Computed values

According to GGA-PBEsol, the (100) facet of In2GaTe3 [I4/mmm] (8.6 Å film) has a density of states within about 0.2 eV of the Fermi energy of 0.419 states/eV per atom. According to r²SCAN, Hf4Zr3ScAl12 [P1] has a density of states within about 0.4 eV of the Fermi energy of 0.540 states/eV per atom and an energy of mixing ΔE_mix (reference states: HfZrAl3 and HfScAl3, both in space group C2) of 3.923 meV atom⁻¹. According to HSE03, the (100) facet of AgCd2AlS4 [I-42m] (11.5 Å film) has an ionization potential of 6.84 eV. At the GGA-PBEsol level, TaNbIn [I4mm] shows a density of states within about 0.4 eV of the Fermi energy of 0.816 states/eV per atom. At the GGA-PBEsol level, the (010) facet of Ba2AuCu [Amm2] (11.3 Å film) shows a specific surface energy of 0.62 J/m2. At the HSE level, the (10-10) facet of Hf6Sn2Ge [P-62m] (19.6 Å film) shows a density of states within about 0.2 eV of the Fermi energy of 0.419 states/eV per atom. At the r²SCAN level, the (100) facet of PdAg5 [Cmmm] (4.0 Å film) (remark: doubtful) shows a density of states within about 0.2 eV of the Fermi energy of 0.309 states/eV per atom. According to DFT-LDA, a zirconium-for-hafnium substitution (Zr_Hf) (site 2 of 2) in Hf3TiN4 [Cmmm] (16.7% Zr) has a density of states within about 0.4 eV of the Fermi energy of 0.353 states/eV per atom.